{"compound": "oxygen vacancy with incorporated hydrogen near the interface between amorphous HfO2 and the amorphous InGa3Zn2O8 beneath it", "system": "1.0 Å into the a-HfO2 from interface 1", "method": "r2SCAN", "remark": "one site in one model; includes a wider rearrangement of the stack; a lower structure may be missing; the passivant doesn't stay bonded at the defect; not checked against measurements", "H binding energy relative to interstitial H 3.8 Å into a-HfO2, positive if bound, EF at the VBM of a-InGa3Zn2O8 [eV]": -0.39, "H binding energy relative to interstitial H 3.8 Å into a-HfO2, positive if bound, EF at midgap of a-InGa3Zn2O8 [eV]": -0.39, "Eb(H) referenced to H interstitial 3.8 Å inside a-HfO2, bound > 0, EF = EC of a-InGa3Zn2O8 [eV]": -0.39}
{"compound": "the gas-phase dissociative ionization e⁻ + HfF4(OMe2) → HfF4⁺ + Me2O + 2 e⁻", "method": "ωB97M-V//ωB97X-D3(BJ)", "remark": "not checked against measurements", "thermodynamic threshold (T = 0 K) [eV]": 14.96}
{"compound": "SiH2I(ads) on Si-terminated MoSi2(112), tetragonal phase", "method": "optB88-vdW//rev-vdW-DF2", "remark": "the same calculation in rev-vdW-DF2 missed its lab check", "formation energy E_f with respect to gaseous SiH4, HI and H2 [eV]": -1.77}
{"compound": "C2H2 on Ru(0001)-(1×1)-H with H in fcc hollow sites", "system": "undissociated, 0.99 molecules/nm²", "method": "RPBE", "remark": "not checked against measurements; at best metastable, as a reacted form is lower in r2SCAN+rVV10; a bond of the surface opens", "binding energy to the surface (negative if bound) [eV]": -0.82}
{"compound": "amorphous In-Zn-O with In:Zn = 1:2", "system": "In atom (bonded to 6 O; 3.80 Å from the defect) at an O vacancy (charge +2; the missing O was bonded to 4 In; nearest metals In at 2.1 Å, In at 2.2 Å, In at 2.4 Å, In at 2.8 Å and Zn at 3.0 Å)", "method": "HSE06 on r2SCAN geometries", "remark": "such values missed their lab check, which had only other elements; a learned potential made the glass; includes a lasting rearrangement of the glass", "C_Q (e²qQ/h) of ¹¹⁵In [MHz]": 246}
{"compound": "the reaction Mo(CH2CHCH2)Cp(CO)2* + O* → Mo(CH2CHCH)Cp(CO)2* + OH* on Mo(110)", "method": "harmonic transition-state theory on r2SCAN+rVV10//rev-vdW-DF2", "remark": "the same calculation in rev-vdW-DF2 missed its lab check on barriers", "log10 of the forward rate constant in s⁻¹ at 200 °C, per site at unit coverages": -5.6, "log10 of the forward rate constant in s⁻¹ at 300 °C, per site at unit coverages": -2.3, "log10 of the forward rate constant in s⁻¹ at 400 °C, per site at unit coverages": 0.0, "log10 kb (s⁻¹ per site, unit coverages) at 300 °C": -2.4}
{"compound": "Cu", "space_group": "Fm-3m", "system": "cleavage through a sheet of interstitial O in the (111) plane, 4.52 O per nm² or 1 per 4 primitive cells of the plane, neutral cell, cut between atomic planes 2.06 Å apart", "method": "r2SCAN", "normal traction Tn at rigid opening δ = 0.25 Å [GPa]": 12.9, "normal traction Tn at rigid opening δ = 0.45 Å [GPa]": 15.6, "normal traction Tn at rigid opening δ = 0.49 Å [GPa]": 15.6, "normal traction Tn at rigid opening δ = 0.65 Å [GPa]": 14.9, "normal traction Tn at rigid opening δ = 0.9 Å [GPa]": 12.2, "normal traction Tn at rigid opening δ = 1.4 Å [GPa]": 7.18}
{"compound": "gaseous SiH3(NSi2H6)⁻", "system": "doublet, anion of: trisilylamine (TSA)", "method": "ωB97X-D3(BJ)", "remark": "the ion is at best metastable", "ZPE [eV]": 2.157}
{"compound": "gaseous Zn(OH)(iPr-amd)", "system": "name: (N,N'-diisopropylacetamidinato)(hydroxo)zinc", "method": "B2GP-PLYP-D3(BJ)//ωB97X-D3(BJ)", "remark": "not checked against measurements", "vertical IE [eV]": 7.69, "adiabatic ionisation energy [eV]": 7.48}
{"compound": "gas-phase dissociative ionization e⁻ + Si(OMe)3(OtBu) → Si(OMe)2(OtBu)⁺ + OCH3 + 2 e⁻", "method": "PBE0-D3(BJ)//ωB97X-D3(BJ)", "remark": "not checked against measurements", "thermodynamic threshold (T = 0 K) [eV]": 10.92}
{"compound": "O⁻ production by DEA to gas-phase NbO(NH2) with Nb(NH2) as the neutral fragment", "method": "B2GP-PLYP-D3(BJ)//ωB97X-D3(BJ)", "remark": "not checked against measurements", "thermodynamic threshold (T = 0 K) [eV]": 6.15}
{"compound": "monoclinic zirconia", "system": "defect pair of the H interstitial and the H interstitial (H_i–H_i), lowest-energy structure taken separately for each charge", "method": "r2SCAN", "remark": "the pair may not be bound; not checked against measurements", "relaxation volume at charge +2, Fermi level at the top of the valence band [Å3]": -0.9, "trace of the relaxation volume tensor for q = +2, EF at the CBM [Å3]": -0.6, "strain derivative of the defect formation energy, dE_f/dε, for biaxial tension in the (001) plane, q = +2, EF at the VBM [meV/%]": -69, "formation energy change per unit tensile strain under [100] uniaxial stress, q = +2, EF at the valence band maximum [meV/%]": 61}
{"compound": "quartz (silica)", "space_group": "P3_221, No. 154", "system": "Sn dopant on a Si site (SnSi), charge -1, spin 1/2, about C1 symmetry, nucleus: O with 1 Si at 1.59 Å and 1 Sn at 2.03 Å, 2.03 Å from the atom with the most spin", "method": "HSE06", "remark": "a lower, rearranged state exists", "integrated p spin density inside the atomic PAW sphere [electrons]": 0.140}
{"compound": "gaseous HNEt2", "system": "name: diethylamine", "method": "binary-encounter-Bethe (BEB) theory on Hartree-Fock orbitals with an ωB97M-V threshold", "remark": "not checked against measurements", "energy of the electron-impact ionisation cross-section maximum [eV]": 76}
{"compound": "Si-O bond breaking by H2O, with assistance from H2SO4, in the water-solvated SiF3-OSi(OH)3 cluster model of SiO2", "system": "1 M pre-complexed etchant, +3 explicit H2O, associative route", "method": "LC-ωPBE-D3(BJ)/SMD//B3LYP-D4", "remark": "this method missed its lab check; no saddle was found, so a constrained structure stands in for it", "relative Gibbs energy of TS1 (Si-O formation, 25 °C, separated reactants taken as zero) [kJ/mol]": 25.8}
{"compound": "BSG dielectric containing four boron atoms per 15 silicon atoms (represented by Si30B8O72)", "system": "reaction Si-O + HF → Si-F + H-O of one molecule with one Si-O bond, site-averaged over 3 representative bonds", "method": "r2SCAN on r2SCAN+rVV10 geometries", "remark": "barely checked against measurements; the glass is a bond-switching model; probably about 0.2 eV too low, to judge by coupled cluster on molecules", "barrier height ΔE‡ relative to the infinitely separated molecule and glass [eV]": 1.08, "barrier height from the molecule's lowest-energy configuration adjacent to the bond [eV]": 1.38}
{"compound": "the reaction Ti(N(CH3)2)2Cl2* → Ti(CH3NCH2)(N(CH3)2)Cl2* + H* on Al-terminated γ-TiAl(110)", "method": "optB88-vdW//rev-vdW-DF2", "remark": "the same calculation in rev-vdW-DF2 missed its lab check", "energy barrier for the surface reaction from the adsorbed initial state [eV]": 1.42, "saddle-point energy with respect to the gaseous reactant [eV]": -0.99}
{"compound": "wurtzite gallium nitride", "system": "defect pair of a Mg dopant on a Ga site and a Ga vacancy (MgGa–VGa), charge -1, spin 3/2, about C1 symmetry, nucleus: Ga with 4 N at 1.89 to 1.97 Å, 1.89 Å from the atom with the most spin", "method": "HSE06", "remark": "the isotropic part lacks core polarization", "gallium-69 hyperfine parameter along the principal axis of weakest coupling [MHz]": -35.0, "intermediate-magnitude principal value of the ⁶⁹Ga hyperfine tensor [MHz]": -36.2, "largest-magnitude principal value of the ⁶⁹Ga hyperfine tensor [MHz]": -36.9}
{"compound": "wurtzite MgO with 2 Be for Mg in 16 formula units", "system": "one quasi-random cell, stress-free", "method": "HSE06 on r2SCAN+rVV10 geometries", "remark": "not checked against measurements; the wurtzite cell's phonons weren't tested", "energy relative to the rock-salt phase [meV per formula unit]": 42.7}
{"compound": "zinc-blende-type AlN alloyed with Er at a cation fraction of 33.3%", "system": "zero stress, one Al32Er16N48 special quasirandom structure (SQS)", "method": "r2SCAN", "remark": "the same calculation in HSE06 missed its lab check; 4f levels left out", "computed band gap (counting any defect levels) [eV]": 3.11}
{"compound": "gas-phase reaction InH2I → InH2 + I", "method": "ωB97M-V//PBE0-D3(BJ)", "remark": "not checked against measurements", "BDE at 298 K [kJ/mol]": 289.6, "Gibbs free energy of reaction at 298 K and 1 bar [kJ/mol]": 254, "Gibbs free energy of reaction at 500 K and 1 bar [kJ/mol]": 230, "Gibbs free energy of reaction at 700 K and 1 bar [kJ/mol]": 206}
{"compound": "HF2⁻-mediated Si–O bond scission in the SiO2 model cluster Si(OSiH3)3-OH in water", "system": "3 additional explicit H₂O, etchant at 1 mol L⁻¹, associative reaction path", "method": "PBE0-D3(BJ)/SMD//B3LYP-D4", "remark": "this method missed its lab check", "G_rel of the product complex (25 °C, reference: infinitely separated reactants) [kJ/mol]": 9.8}
{"compound": "InGaZnO4 (R3m) with F on 1.56% of the O sites (7.7×10²⁰ cm⁻³)", "system": "crystal with Ga and Zn in separate layers, periodic array of neutral dopants, site beside 1 Ga and 3 Zn, at the undoped r2SCAN lattice, site symmetry 3m, no spin-orbit coupling", "method": "TASK on r2SCAN geometries", "remark": "not checked against measurements; another form is close in energy, and other methods may prefer it", "EF − EC (rigid-band approximation, undoped host at the same electron concentration) [eV]": 0.918, "density of states at the Fermi energy for a rigid-band model of the pristine host with equal electron density [per eV per cm³]": 1.5e+21}
{"compound": "C15 HfW2", "space_group": "Fd-3m", "system": "r2SCAN structure", "method": "r2SCAN", "mean Fermi velocity vF [×10⁵ m/s]": 7.03}